| crystal | space group | system | functional | remark | tin-119 hyperfine tensor eigenvalue with the smallest absolute value [MHz] | intermediate-magnitude principal component of the tin-119 hyperfine interaction [MHz] | largest-magnitude principal value of the ¹¹⁹Sn hyperfine tensor [MHz] |
|---|---|---|---|---|---|---|---|
| rutile SnO2 | P42/mnm | vacancy of Sn next to interstitial H, charge -2, spin 1/2, about C1 symmetry, nucleus: Sn with 6 O at 1.94 to 2.13 Å, 2.1 Å from the atom with the most spin | HSE06 | the isotropic part lacks core polarization | 149 | 151 | 168 |